the aqueous cleavage of the Si-O bond of Si(OH)3-OAs(OH)2 (a cluster model of arsenic-doped oxide) by F⁻ with NH4⁺ (3 further explicit waters, etchant at 1 mol/L, its parts already together, associative path) was studied in ωB97M-V/C-PCM//B3LYP-D4 (remark: this method missed its lab check), where its ΔG of the reactant complex vs. separated reactants (25 °C) equals -3.0 kJ/mol, its ΔG_TS1 relative to the sum of the isolated reactants (Si–F bond making, T = 25 °C) equals 26.0 kJ/mol, its Gibbs free energy change for forming the intermediate adduct from the separated reactants at 25 °C equals 12.8 kJ/mol, its ΔG_TS2 relative to the free reactants (Si-O breaking, T = 25 °C) equals 37.2 kJ/mol and its Gibbs free energy of the product complex relative to the separated reactants at 25 °C equals 12.7 kJ/mol.
the aqueous oxidation of the Ge-Si bond of GeH3-SiH3 (a cluster model of SiGe) by H2O2 with HCl (3 further explicit waters, etchant at 1 mol/L, its parts already together, one-step oxidation) was studied in ωB97M-V/C-PCM//B3LYP-D4 (remark: this method missed its lab check), where its ΔG of the reactant complex vs. separated reactants (25 °C) equals 40.1 kJ/mol, its Gibbs energy of the transition state relative to the separated reactants (Ge-O forms, Si-O forms, Ge-Si breaks, O-O breaks and 2 H transfers, 25 °C) equals 143.3 kJ/mol and its Gibbs free energy of the product complex relative to the separated reactants at 25 °C equals -405.8 kJ/mol.
aqueous F⁻-induced Si–Si bond cleavage in SiH3–SiH3, a cluster model for silicon (2 further explicit waters, etchant at 1 mol/L, associative path) was studied in ωB97M-V/C-PCM//B3LYP-D4 (remark: this method missed its lab check), where its ΔG of the reactant complex vs. separated reactants (25 °C) equals 32.1 kJ/mol, its ΔG_TS1 relative to the sum of the isolated reactants (Si–F bond making, T = 25 °C) equals 39.8 kJ/mol, its relative free energy ΔG of the adduct IM1 at 25 °C (separated reactants taken as zero) equals 34.9 kJ/mol, its second-intermediate free energy referenced to the free reactants (bond broken, entering group bonded to the centre, 25 °C) equals 68.0 kJ/mol, its ΔG(isolated reactants → IM3) at 25 °C (bond broken and new group on the center in IM3) equals 56.8 kJ/mol and its TS4 Gibbs energy ΔG referenced to the separate reactants at 25 °C (transfer of hydrogen) equals 57.5 kJ/mol.
Within ωB97M-V/C-PCM//B3LYP-D4, the reaction SiF3-OSn(OH)3 + OH⁻ (aqueous Si–O cleavage, Sn silicate cluster model) (3 further explicit waters, etchant at 1 mol/L, associative path) (remark: this method missed its lab check; includes the metal's uptake of water; the metal may hold too few waters; forms with a further bridge, which can be much lower, were left out) is found to have a ΔG of the reactant complex vs. separated reactants (25 °C) of -125.7 kJ/mol, a Gibbs free energy of the first transition state (Si-O bond formation and H transfer) relative to the separated reactants at 25 °C of -98.3 kJ/mol, a relative free energy ΔG of the adduct IM1 at 25 °C (separated reactants taken as zero) of -118.6 kJ/mol, a ΔG(separated reactants → TS2) at 25 °C with 2 H transfers in TS2 of -85.7 kJ/mol, a ΔG(IM2) relative to isolated reactants (adduct, T = 25 °C) of -114.5 kJ/mol and a free energy of the Si–O bond-forming transition state TS3 relative to the isolated reactants at 25 °C of -99.3 kJ/mol.
Within ωB97M-V/C-PCM//B3LYP-D4, Si–Si bond cleavage by water in the Si cluster model SiF3-Si(OH)3 in the aqueous phase (3 further explicit waters, in pure water, associative path) (remark: this method missed its lab check) is found to have a ΔG of the reactant complex vs. separated reactants (25 °C) of 3.4 kJ/mol, a ΔG_TS1 vs. isolated reactants (Si–O bond making plus 2 H transfers, T = 25 °C) of 47.8 kJ/mol, a Gibbs free energy change for forming the intermediate adduct from the separated reactants at 25 °C of 25.1 kJ/mol, a G(TS2) − G(separated reactants) for Si–Si cleavage with H transfer at 25 °C of 92.5 kJ/mol and a Gibbs free energy of the product complex relative to the separated reactants at 25 °C of -112.9 kJ/mol.
Within PBE0-D3(BJ)/SMD//B3LYP-D4, the Sc-O bond cleavage of the Sc silicate cluster model Sc(OH)2(H2O)-OSi(OH)3 by acid hydrolysis with H3O⁺ in water (3 further explicit waters, etchant at 1 mol/L, hydrolysis) (remark: this method missed its lab check; includes the metal's uptake of water; the metal may hold too few waters; forms with a further bridge, which can be much lower, were left out) is found to have a ΔG of the reactant complex vs. separated reactants (25 °C) of -68.6 kJ/mol, a ΔG(separated reactants → TS) at 25 °C for Sc–O rupture of -20.4 kJ/mol and a Gibbs free energy of the product complex relative to the separated reactants at 25 °C of -53.6 kJ/mol.
Within PBE0-D3(BJ)/SMD//B3LYP-D4, the aqueous cleavage of the Si-O bond of Si(OSiH3)2(O⁻)-OSiH3 (a cluster model of SiO2 in an alkali) by water (3 further explicit waters, in pure water, associative path) (remark: this method missed its lab check) is found to have a ΔG of the reactant complex vs. separated reactants (25 °C) of -25.7 kJ/mol, a Gibbs free energy of the first transition state (Si-O bond formation and H transfer) relative to the separated reactants at 25 °C of 51.9 kJ/mol, a Gibbs free energy change for forming the intermediate adduct from the separated reactants at 25 °C of 8.3 kJ/mol, a ΔG_TS2 relative to the free reactants (Si-O breaking, T = 25 °C) of 35.0 kJ/mol and a Gibbs free energy of the product complex relative to the separated reactants at 25 °C of -14.6 kJ/mol.
SiGe etching by aqueous OH⁻ plus N(CH3)4⁺ (cluster SiH(GeH3)(OH)-GeH3, Si-Ge bond broken) (3 further explicit waters, etchant at 1 mol/L, its parts already together, associative path) was studied in LC-ωPBE-D3(BJ)/SMD//B3LYP-D4 (remark: this method missed its lab check), where its ΔG of the reactant complex vs. separated reactants (25 °C) equals -21.2 kJ/mol, its ΔG_TS1 relative to the sum of the isolated reactants (Si–O bond making, T = 25 °C) equals 43.1 kJ/mol, its relative free energy ΔG of the adduct IM1 at 25 °C (separated reactants taken as zero) equals 12.8 kJ/mol, its second-intermediate free energy referenced to the free reactants (bond broken, entering group bonded to the centre, 25 °C) equals -15.1 kJ/mol, its Gibbs free energy change at 25 °C from the isolated reactants to the third transition state (transfer of hydrogen) equals -10.5 kJ/mol and its Gibbs free energy of the product complex relative to the separated reactants at 25 °C equals -84.5 kJ/mol.
Within ωB97M-V/SMD//B3LYP-D4, the aqueous cleavage of the Si-O bond of Si(CH2CH2CF3)(CH3)2-OSiH3 (a cluster model of a silylated oxide or low-k film) by HF (3 further explicit waters, etchant at 1 mol/L, associative path) (remark: this method missed its lab check) is found to have a ΔG of the reactant complex vs. separated reactants (25 °C) of 29.8 kJ/mol, a Gibbs free energy change for forming the intermediate adduct from the separated reactants at 25 °C of 106.1 kJ/mol and a Gibbs free energy of the product complex relative to the separated reactants at 25 °C of 20.8 kJ/mol.
Within ωB97M-V/C-PCM//B3LYP-D4, the reaction of H3O⁺(aq) with the ScN model cluster ScF2(H2O)-NHSc(OH)2(H2O) that hydrolyzes the Sc–N bond (3 further explicit waters, etchant at 1 mol/L, hydrolysis) (remark: this method missed its lab check; includes the metal's uptake of water; the metal may hold too few waters; forms with a further bridge, which can be much lower, were left out) is found to have a ΔG of the reactant complex vs. separated reactants (25 °C) of -167.6 kJ/mol, a ΔG(TS) relative to separated reactants (Sc–N bond breaking, H transfer, 25 °C) of -104.7 kJ/mol and a Gibbs free energy of the product complex relative to the separated reactants at 25 °C of -211.7 kJ/mol.
Within PBE0-D3(BJ)/SMD//B3LYP-D4, breaking of the Al–N bond in the AlN model compound Al(OH)2(H2O)-NHAl(OH)2(H2O) by ethanoic acid under aqueous conditions (3 further explicit waters, etchant at 1 mol/L, a path on which the metal first binds the new group) (remark: this method missed its lab check; includes the metal's uptake of water; the metal may hold too few waters; forms with a further bridge, which can be much lower, were left out) is found to have a ΔG of the reactant complex vs. separated reactants (25 °C) of -14.1 kJ/mol, a Gibbs free energy of the first transition state (Al-O bond formation and H transfer) relative to the separated reactants at 25 °C of -0.7 kJ/mol and a Gibbs free energy of the product complex relative to the separated reactants at 25 °C of -66.8 kJ/mol.
the aqueous oxidation of the Si-Si bond of SiF-Si at a corner of a ten-atom cage cut from silicon and capped with H, as on a (111) face (a cluster model of silicon) by peracetic acid with HF (3 further explicit waters, etchant at 1 mol/L, its parts already together, multistep oxidation) was studied in r2SCAN-D4/SMD//B3LYP-D4 (remark: this method missed its lab check), where its ΔG of the reactant complex vs. separated reactants (25 °C) equals 26.9 kJ/mol, its ΔG_TS1 vs. isolated reactants (Si–O bond making plus 3 H transfers, T = 25 °C) equals 61.6 kJ/mol, its Gibbs free energy change for forming the intermediate adduct from the separated reactants at 25 °C equals 56.4 kJ/mol, its relative Gibbs energy of TS2 at 25 °C (forming Si–O, breaking Si–Si and O–O, 2 H transfers, separated reactants = 0) equals 50.4 kJ/mol and its Gibbs free energy of the product complex relative to the separated reactants at 25 °C equals -463.1 kJ/mol.
Zr–O bond cleavage in Zr(OH)3-OZr(OH)3 (a cluster model of ZrO2) by OH⁻ in aqueous solution (no further explicit waters, etchant at 1 mol/L, hydrolysis) was studied in ωB97M-V/C-PCM//B3LYP-D4 (remark: this method missed its lab check; includes the metal's uptake of water; the metal may hold too few waters; with so few waters the separated reactants lie too high, so the etchant seems too reactive; forms with a further bridge, which can be much lower, were left out), where its ΔG of the reactant complex vs. separated reactants (25 °C) equals -142.7 kJ/mol, its ΔG(separated reactants → TS) at 25 °C for Zr–O rupture equals -51.5 kJ/mol and its Gibbs free energy of the product complex relative to the separated reactants at 25 °C equals -35.3 kJ/mol.
Within r2SCAN-D4/SMD//B3LYP-D4, the reaction of H3O⁺(aq) with the InP model cluster In(OH)2(H2O)-PH2 that hydrolyzes the In–P bond (4 further explicit waters, etchant at 1 mol/L, hydrolysis) (remark: this method missed its lab check; includes the metal's uptake of water; the metal may hold too few waters) is found to have a ΔG of the reactant complex vs. separated reactants (25 °C) of -51.1 kJ/mol, a ΔG(TS1) vs. separated reactants (H transfer, 25 °C) of 28.2 kJ/mol, a G(intermediate) − G(separated reactants) at 25 °C (bond intact, no new metal-bound group other than water) of -27.5 kJ/mol, a ΔG_TS2 relative to the free reactants (In-P breaking, T = 25 °C) of -8.2 kJ/mol and a Gibbs free energy of the product complex relative to the separated reactants at 25 °C of -25.8 kJ/mol.
Within ωB97M-V/C-PCM//B3LYP-D4, NH4⁺-assisted cleavage by F⁻ of the Si–Ge bond in a SiH(GeH3)2-GeH3 cluster representing SiGe in water (3 further explicit waters, etchant at 1 mol/L, its parts already together, associative path) (remark: this method missed its lab check) is found to have a ΔG of the reactant complex vs. separated reactants (25 °C) of 44.9 kJ/mol, a relative free energy ΔG of the adduct IM1 at 25 °C (separated reactants taken as zero) of 54.1 kJ/mol, a second-intermediate free energy referenced to the free reactants (bond broken, entering group bonded to the centre, 25 °C) of 80.4 kJ/mol, a Gibbs free energy change from the separate reactants to transition state 3 (forming the Si–O bond and transferring H) at 25 °C of 87.6 kJ/mol and a Gibbs free energy of the product complex relative to the separated reactants at 25 °C of -4.0 kJ/mol.
breaking of the Si–P bond of cluster SiH2(OH)–PH2 (model of phosphorus-doped Si) by NH2O⁻ ions in water (3 further explicit waters, etchant at 1 mol/L, associative path) was studied in ωB97M-V/C-PCM//B3LYP-D4 (remark: this method missed its lab check), where its ΔG of the reactant complex vs. separated reactants (25 °C) equals -28.9 kJ/mol, its ΔG_TS1 relative to the sum of the isolated reactants (Si–O bond making, T = 25 °C) equals 9.1 kJ/mol, its relative free energy ΔG of the adduct IM1 at 25 °C (separated reactants taken as zero) equals -13.5 kJ/mol, its ΔG_TS2 relative to the free reactants (Si-P breaking, T = 25 °C) equals -15.7 kJ/mol, its second-intermediate free energy referenced to the free reactants (bond broken, entering group bonded to the centre, 25 °C) equals -34.2 kJ/mol and its Gibbs free energy change at 25 °C from the isolated reactants to the third transition state (transfer of hydrogen) equals -29.4 kJ/mol.
Within LC-ωPBE-D3(BJ)/SMD//B3LYP-D4, the aqueous cleavage of the Ge-H bond of GeH2(SiH3)-H (a cluster model of SiGe) by water (helped by NH3) (3 further explicit waters, etchant at 1 mol/L, direct path with no adduct) (remark: this method missed its lab check) is found to have a ΔG of the reactant complex vs. separated reactants (25 °C) of 29.3 kJ/mol, a Gibbs energy of the activated complex minus that of the isolated reactants at 25 °C (Ge–O formation and Ge–H rupture with 2-fold hydrogen transfer) of 145.2 kJ/mol and a Gibbs free energy of the product complex relative to the separated reactants at 25 °C of 29.5 kJ/mol.
the aqueous cleavage of the Si-Si bond of Si(OH)3-Si(GeH3)3 (a cluster model of SiGe) by HF2⁻ (3 further explicit waters, etchant at 1 mol/L, associative path) was studied in LC-ωPBE-D3(BJ)/SMD//B3LYP-D4 (remark: this method missed its lab check), where its ΔG of the reactant complex vs. separated reactants (25 °C) equals 11.7 kJ/mol, its ΔG_TS1 relative to the sum of the isolated reactants (Si–F bond making, T = 25 °C) equals 56.0 kJ/mol, its relative free energy ΔG of the adduct IM1 at 25 °C (separated reactants taken as zero) equals 27.5 kJ/mol, its second-intermediate free energy referenced to the free reactants (bond broken, entering group bonded to the centre, 25 °C) equals 31.2 kJ/mol, its TS3 Gibbs energy vs. free reactants (2 H transfers, 25 °C) equals 49.7 kJ/mol and its Gibbs free energy of the product complex relative to the separated reactants at 25 °C equals -76.3 kJ/mol.
Within PBE0-D3(BJ)/SMD//B3LYP-D4, the aqueous cleavage of the Sn-O bond of Sn(OH)3-OSn(OH)3 (a cluster model of SnO2) by acid hydrolysis with H3O⁺ (4 further explicit waters, etchant at 1 mol/L, hydrolysis) (remark: this method missed its lab check; includes the metal's uptake of water; the metal may hold too few waters; forms with a further bridge, which can be much lower, were left out) is found to have a ΔG of the reactant complex vs. separated reactants (25 °C) of -86.0 kJ/mol, a Gibbs energy of the transition state relative to the separated reactants (Sn-O breaks and 2 H transfers, 25 °C) of -43.4 kJ/mol and a Gibbs free energy of the product complex relative to the separated reactants at 25 °C of -72.4 kJ/mol.
the aqueous Ga(OH)2(H2O)-AsH2 + HF reaction (Ga–As cleavage, GaAs cluster model) (2 further explicit waters, etchant at 1 mol/L, a path on which the metal first binds the new group) was studied in r2SCAN-D4/SMD//B3LYP-D4 (remark: this method missed its lab check; includes the metal's uptake of water; the metal may hold too few waters), where its ΔG of the reactant complex vs. separated reactants (25 °C) equals -18.1 kJ/mol, its Gibbs energy of the first transition state relative to the separated reactants (Ga-F forms, Ga-O breaks and 2 H transfers, 25 °C) equals 17.2 kJ/mol, its G_rel of the 1st intermediate (intact bond, new metal-bound group other than H2O, T = 25 °C, referenced to separated reactants) equals -32.7 kJ/mol, its ΔG(separated reactants → TS2) at 25 °C with 3 H transfers in TS2 equals 32.8 kJ/mol, its relative Gibbs energy ΔG of INT2 (bond uncleaved, incoming non-water group bound to the metal, 25 °C, separated reactants as zero) equals -4.6 kJ/mol and its Gibbs free energy of the product complex relative to the separated reactants at 25 °C equals -13.5 kJ/mol.
the wet hydrolysis step breaking the Si–C bond of Si(OH)3–CF3, a low-k film cluster model with or without prior plasma exposure (3 further explicit waters, in pure water, associative path) was studied in ωB97M-V/C-PCM//B3LYP-D4 (remark: this method missed its lab check), where its ΔG of the reactant complex vs. separated reactants (25 °C) equals 6.7 kJ/mol, its ΔG_TS1 relative to the sum of the isolated reactants (Si–O bond making, T = 25 °C) equals 27.3 kJ/mol, its Gibbs free energy change for forming the intermediate adduct from the separated reactants at 25 °C equals 28.1 kJ/mol, its Gibbs free energy of TS2 (Si–C bond cleavage with 2 H transfers) relative to the separated reactants at 25 °C equals 100.6 kJ/mol and its Gibbs free energy of the product complex relative to the separated reactants at 25 °C equals -100.6 kJ/mol.
Within PBE0-D3(BJ)/SMD//B3LYP-D4, the aqueous-phase scission of the Si-C linkage by NH2O⁻ in the Si(OSiH3)2(OH)-CH3 cluster representing an organosilicate low-κ dielectric (3 further explicit waters, etchant at 1 mol/L, associative path) (remark: this method missed its lab check) is found to have a ΔG of the reactant complex vs. separated reactants (25 °C) of -17.9 kJ/mol, a Gibbs energy of the first transition state relative to the separated reactants (2 Si-O bonds form and H transfer, 25 °C) of 117.0 kJ/mol, a Gibbs free energy change for forming the intermediate adduct from the separated reactants at 25 °C of 78.0 kJ/mol, a ΔG(isolated reactants → transition state 2) for Si–C cleavage accompanied by H transfer at 25 °C of 133.9 kJ/mol and a Gibbs free energy of the product complex relative to the separated reactants at 25 °C of -84.1 kJ/mol.
the aqueous cleavage of the Si-O bond of Si(OSi(OH)3)F2-OSi(OH)3 (a cluster model of SiO2) by H3PO4 (3 further explicit waters, etchant at 1 mol/L, associative path) was studied in ωB97M-V/C-PCM//B3LYP-D4 (remark: this method missed its lab check), where its ΔG of the reactant complex vs. separated reactants (25 °C) equals 7.6 kJ/mol and its Gibbs free energy change for forming the intermediate adduct from the separated reactants at 25 °C equals 9.2 kJ/mol.
Si–O bond cleavage in Si(OH)3-OH by F⁻ in aqueous solution (6 further explicit waters, etchant at 1 mol/L, associative path) was studied in ωB97M-V/SMD//B3LYP-D4 (remark: this method missed its lab check), where its ΔG of the reactant complex vs. separated reactants (25 °C) equals 5.6 kJ/mol, its ΔG_TS1 relative to the sum of the isolated reactants (Si–F bond making, T = 25 °C) equals 31.3 kJ/mol, its Gibbs free energy change for forming the intermediate adduct from the separated reactants at 25 °C equals 20.5 kJ/mol, its G_rel of the second TS (Si–O bond rupture with 2 H transfers, 25 °C, isolated reactants = 0) equals 65.5 kJ/mol and its Gibbs free energy of the product complex relative to the separated reactants at 25 °C equals 12.5 kJ/mol.
the aqueous cleavage of the Ti-O bond of TiF3-OTi(OH)3 (a cluster model of TiO2) by H3PO4 (3 further explicit waters, etchant at 1 mol/L, a path on which the metal first binds the new group) was studied in ωB97M-V/C-PCM//B3LYP-D4 (remark: this method missed its lab check; includes the metal's uptake of water; the metal may hold too few waters; forms with a further bridge, which can be much lower, were left out), where its ΔG of the reactant complex vs. separated reactants (25 °C) equals -51.5 kJ/mol, its ΔG_TS1 relative to the sum of the isolated reactants (Ti–O bond making, T = 25 °C) equals -28.5 kJ/mol, its G_rel of the 1st intermediate (intact bond, new metal-bound group other than H2O, T = 25 °C, referenced to separated reactants) equals -75.2 kJ/mol, its Gibbs free energy of the second transition state (H transfer) relative to the separated reactants at 25 °C equals -47.2 kJ/mol, its relative Gibbs energy ΔG of INT2 (bond uncleaved, incoming non-water group bound to the metal, 25 °C, separated reactants as zero) equals -60.2 kJ/mol and its G_rel of the 3rd TS (Ti-O bond-breaking step, T = 25 °C, zero at isolated reactants) equals -22.9 kJ/mol.
the aqueous cleavage of the Hf-O bond of Hf(OH)3-OHf(OH)3 (a cluster model of HfO2) by HF2⁻ (4 further explicit waters, etchant at 1 mol/L, a path on which the metal first binds the new group) was studied in ωB97M-V/C-PCM//B3LYP-D4 (remark: this method missed its lab check; includes the metal's uptake of water; the metal may hold too few waters; forms with a further bridge, which can be much lower, were left out), where its ΔG of the reactant complex vs. separated reactants (25 °C) equals -169.2 kJ/mol, its ΔG_TS1 relative to the sum of the isolated reactants (Hf–F bond making, T = 25 °C) equals -128.1 kJ/mol, its G_rel of the 1st intermediate (intact bond, new metal-bound group other than H2O, T = 25 °C, referenced to separated reactants) equals -204.6 kJ/mol, its Gibbs energy of the Hf–F bond-forming transition state (TS2) at 25 °C measured from the reactants at infinite separation equals -170.3 kJ/mol, its relative Gibbs energy ΔG of INT2 (bond uncleaved, incoming non-water group bound to the metal, 25 °C, separated reactants as zero) equals -241.0 kJ/mol and its G_rel of the 3rd TS (Hf-O bond-breaking step, T = 25 °C, zero at isolated reactants) equals -191.6 kJ/mol.
Within r2SCAN-D4/SMD//B3LYP-D4, the HF2⁻-mediated aqueous cleavage, with NH4⁺, of the Si-Si bond of SiHF-Si on a cage edge, in a ten-atom silicon cluster model capped with H mimicking a (100) face (3 further explicit waters, etchant at 1 mol/L, its parts already together, associative path) (remark: this method missed its lab check) is found to have a ΔG of the reactant complex vs. separated reactants (25 °C) of 20.5 kJ/mol, a Gibbs free energy of the first transition state (Si-F bond formation and H transfer) relative to the separated reactants at 25 °C of 33.5 kJ/mol, a relative free energy ΔG of the adduct IM1 at 25 °C (separated reactants taken as zero) of 18.3 kJ/mol, a second-intermediate free energy referenced to the free reactants (bond broken, entering group bonded to the centre, 25 °C) of 59.9 kJ/mol, a Gibbs free energy change from the separate reactants to transition state 3 (forming the Si–O bond and transferring H) at 25 °C of 52.4 kJ/mol and a Gibbs free energy of the product complex relative to the separated reactants at 25 °C of -79.3 kJ/mol.
the aqueous Si(OH)2F-OSiH3 + H3PO4 reaction (Si–O cleavage, SiO2 cluster model) (6 further explicit waters, etchant at 1 mol/L, associative path) was studied in PBE0-D3(BJ)/SMD//B3LYP-D4 (remark: this method missed its lab check), where its ΔG of the reactant complex vs. separated reactants (25 °C) equals 16.9 kJ/mol, its ΔG_TS1 relative to the sum of the isolated reactants (Si–O bond making, T = 25 °C) equals 43.8 kJ/mol, its relative free energy ΔG of the adduct IM1 at 25 °C (separated reactants taken as zero) equals 34.9 kJ/mol, its Gibbs free energy of the second transition state (H transfer) relative to the separated reactants at 25 °C equals 54.5 kJ/mol, its ΔG(IM2) relative to isolated reactants (adduct, T = 25 °C) equals 52.0 kJ/mol and its G_rel of the 3rd TS (Si-O bond-breaking step, T = 25 °C, zero at isolated reactants) equals 60.8 kJ/mol.
the aqueous cleavage of the Si-Cl bond of Si(SiH3)3-Cl (a cluster model of silicon after a halogen's etch) by OH⁻ (2 further explicit waters, etchant at 1 mol/L, direct path with no adduct) was studied in LC-ωPBE-D3(BJ)/SMD//B3LYP-D4 (remark: this method missed its lab check), where its ΔG of the reactant complex vs. separated reactants (25 °C) equals 33.2 kJ/mol and its Gibbs free energy of the product complex relative to the separated reactants at 25 °C equals -77.3 kJ/mol.
the aqueous Si(OSiH3)(OH)2-OSiH3 + H3PO4 reaction (Si–O cleavage, SiO2 cluster model) (4 further explicit waters, etchant at 1 mol/L, associative path) was studied in r2SCAN-D4/SMD//B3LYP-D4 (remark: this method missed its lab check), where its ΔG of the reactant complex vs. separated reactants (25 °C) equals 9.2 kJ/mol, its ΔG_TS1 relative to the sum of the isolated reactants (Si–O bond making, T = 25 °C) equals 50.4 kJ/mol, its relative free energy ΔG of the adduct IM1 at 25 °C (separated reactants taken as zero) equals 44.0 kJ/mol, its ΔG(IM2) relative to isolated reactants (adduct, T = 25 °C) equals 65.9 kJ/mol and its Gibbs free energy of the product complex relative to the separated reactants at 25 °C equals 22.3 kJ/mol.
Within ωB97M-V/SMD//B3LYP-D4, the aqueous cleavage of the Al-N bond of Al(NH2)2(NH3)-NHAl(NH2)2(NH3) (a cluster model of AlN) by F⁻ (3 further explicit waters, etchant at 1 mol/L, a path on which the metal first binds the new group) (remark: this method missed its lab check; includes the metal's uptake of water; the metal may hold too few waters; forms with a further bridge, which can be much lower, were left out) is found to have a ΔG of the reactant complex vs. separated reactants (25 °C) of -124.4 kJ/mol, a ΔG_TS1 relative to the sum of the isolated reactants (Al–F bond making, T = 25 °C) of -61.1 kJ/mol, a G_rel of the 1st intermediate (intact bond, new metal-bound group other than H2O, T = 25 °C, referenced to separated reactants) of -122.7 kJ/mol, a Gibbs free energy of the second transition state (H transfer) relative to the separated reactants at 25 °C of -86.7 kJ/mol, a relative Gibbs energy ΔG of INT2 (bond uncleaved, incoming non-water group bound to the metal, 25 °C, separated reactants as zero) of -104.1 kJ/mol and a G_rel of the 3rd TS (Al-N bond-breaking step, T = 25 °C, zero at isolated reactants) of -80.0 kJ/mol.
the aqueous-phase reaction in which H2O2 oxidizes the Ge-H bond of a Ge(GeH3)(SiH3)2-H cluster used to model SiGe (3 further explicit waters, etchant at 1 mol/L, one-step oxidation) was studied in LC-ωPBE-D3(BJ)/SMD//B3LYP-D4 (remark: this method missed its lab check), where its ΔG of the reactant complex vs. separated reactants (25 °C) equals 26.6 kJ/mol, its Gibbs free energy of activation from the separated reactants, Ge–O and H–O forming, Ge–H and O–O breaking, H transferred, T = 25 °C equals 181.6 kJ/mol and its Gibbs free energy of the product complex relative to the separated reactants at 25 °C equals -328.0 kJ/mol.